Simulation summary

compound & space group & case & functional & remark & local p-channel spin population (PAW-sphere projection) [electrons] \\
\hline
monoclinic hafnium dioxide & P2$_1$/c & Au replacing Hf (AuHf), charge 0, spin 1/2, about C1 symmetry, nucleus: O with 3 Hf at 2.06 to 2.16 Å and 1 O at 2.36 Å, 2.36 Å from the atom with the most spin & HSE06 & this charge is never the stable one & 0.155 \\